Computed values

TaScMg2O6 [R3] / r2SCAN meta-GGA / c13: 103.1 GPa / c33: 283.8 GPa / c44: 96.06 GPa / Poisson's ratio (Hill): 0.270 / longitudinal acoustic velocity (polycrystalline average): 7.354 km/s / polycrystalline shear wave velocity: 4.131 km/s